First-principles data

crystal  space group  case  functional  result
tetragonal In2SbSe  P4/mmm, #123  -  DFT-LDA  mean density of states in a window of roughly ±0.2 eV centred on EF 0.341 states/eV per atom; avg. Fermi velocity vF 9.400 10⁵ m/s
Al3Ge2Sc2  -  (100)-oriented film, about 10 Å thick, orientation given in the ordered crystal's axes, with gallium in place of the outermost aluminum  HSE06 hybrid DFT  mean density of states in a window of roughly ±0.2 eV centred on EF 0.396 states/eV per atom
Pd2CuSn4  R-3m  (0001) surface, 9.0 Å film  SOGGA  mean density of states in a window of roughly ±0.2 eV centred on EF 0.628 states/eV per atom
Zr3RuO  Cmcm  (110) surface, 9.4 Å film  HSE12  mean density of states in a window of roughly ±0.2 eV centred on EF 0.514 states/eV per atom
Y4AgAl3  P4/mmm  (110) surface, 12.6 Å film  r2SCAN+SOC  mean density of states in a window of roughly ±0.2 eV centred on EF 0.642 states/eV per atom
(11-20)-oriented rhombohedral LaP2Sc surface  R-3m, #166  11.9 Å thin film  DFT-LDA  mean density of states in a window of roughly ±0.2 eV centred on EF 0.280 states/eV per atom
(001)-oriented orthorhombic MgN5Ti4 surface  Immm, #71  14.9 Å thin film  HISS  mean density of states in a window of roughly ±0.2 eV centred on EF 0.252 states/eV per atom
(100)-oriented tetragonal IrSiSr surface  P4/nmm, #129  12.2 Å thin film  r2SCAN meta-GGA  mean density of states in a window of roughly ±0.2 eV centred on EF 0.615 states/eV per atom